When monoclinic CdCaSi₂O₆ (space group C2/c) is calculated with PBE+D3(BJ), the calculated band gap is 3.50 eV.